Crystal  Space group  System  Functional  Remark  Result
alpha-cristobalite SiO2 (101) surface carrying 4.9 × 10¹⁴ single silanols/cm²  -  band of the bend of OH bonded to Hf and Si (one mode per cell) at the reacting site before the step O-HfCl3* + H → O-HfCl2* + HCl (earlier: HfCl4 binds at O-H and loses Cl as HCl), 1.6 nm² surface cell  rev-vdW-DF2  such values missed their lab check in r2SCAN+rVV10  harmonic frequency 1123 cm⁻¹
β-Si3N4(0001) functionalized with NH2 at 6.0/nm² and NH at 6.0/nm²  -  band of the symmetric N-H stretch of NH2 bonded to Hf (the lower in wavenumber of 2 such; one mode per cell) at the reacting site after the step N-HfCl2(NH2)* + NH3 → N-HfCl(NH2)2* + HCl (earlier: HfCl4 binds at N-H and loses Cl as HCl, then NH3 replaces the grafted group's Cl with NH2, releasing HCl), 1.5 nm² surface cell  GGA-PBEsol  such values missed their lab check in r2SCAN+rVV10; the product may have lower forms  harmonic frequency 3344 cm⁻¹
pristine Mo(110)  -  band of the C-C stretch of CH bonded to two C and Co (mixed with the bend of CH bonded to two C and Co; the higher in wavenumber of 2 such; 2 modes per cell) at the reacting site after the step CoCp(CO)2 → Co(C5H5)(CO)* + CO*, 1.1 nm² surface cell  GGA-PBEsol  such values missed their lab check in r2SCAN+rVV10; the product may have lower forms  intensity-weighted harmonic frequency ΣI_iω_i/ΣI_i 1334 cm⁻¹
4H-SiC  P63mc  Mg on Si's site, 4H polytype, charge -1, nearly C3v symmetry, local vibrational mode: the highest of 4, mostly of atoms other than the defect's Mg, in a phonon gap  r²SCAN  its lab check passed, but had no case like this  harmonic vibrational frequency 706 cm⁻¹; vibrational wavenumber in the harmonic approximation using a cell with 96 sites and a single k point 704 cm⁻¹; harmonic wavenumber ν̃ of the ²⁶Mg-labelled defect (²⁶Mg replacing ²⁴Mg) 704 cm⁻¹; harmonic LVM frequency ω with ¹³C instead of ¹²C at one C neighbor 2.08 Å from the defect Mg atom 689 cm⁻¹
bare monoclinic HfO2(-111)  -  gain peak (mostly the antisymmetric deformation of CH3 bonded to Si) in the infrared difference spectrum (after less before, reacting groups only, field normal to the surface, 20 cm-1 line width) of the step SiMe3Cl → SiMe3* + Cl*, 1.3 nm² cell  r²SCAN+rVV10  such values missed their lab check in r2SCAN+rVV10; the product may have lower forms  harmonic frequency 1463 cm⁻¹
otherwise H-covered Si(110)  -  gain peak (mostly the Si-H stretch of SiH bonded to three Si; the higher in wavenumber of 2 such) in the infrared difference spectrum (after less before, reacting groups only, field normal to the surface, 20 cm-1 line width) of the step H2O(g) → OH* + H* (at two bonded surface atoms (bare Si and bare Si)), 1.3 nm² cell  r²SCAN+rVV10  the product may have lower forms  harmonic frequency 2150 cm⁻¹
amorphous InGaZnO4 with a surface OH density of 6.9 nm⁻²  -  band of the bend of OH bonded to Ga (the higher in wavenumber of 2 such; one mode per cell) at the reacting site after the step O-ZrCl3* + H2O → O-ZrCl2(OH)* + HCl (earlier: ZrCl4 binds at O-H and loses Cl as HCl), 1.2 nm² surface cell  r²SCAN+rVV10  such values missed their lab check in r2SCAN+rVV10; one small patch, and a learned potential made the glass; other bonds also changed, which the equation doesn't show; the product may have lower forms  harmonic frequency 948 cm⁻¹; harmonic frequency of the deuterated isotopologue (D replacing H) 713 cm⁻¹
wurtzite gallium nitride  P63mc, No. 186  sodium-on-gallium substitution (NaGa), charge -2, C3v symmetry, local vibrational mode: the 6th highest of 7, mostly of atoms other than the defect's Na, in a phonon gap  r²SCAN  its lab check passed, but had no case like this  harmonic vibrational frequency 498 cm⁻¹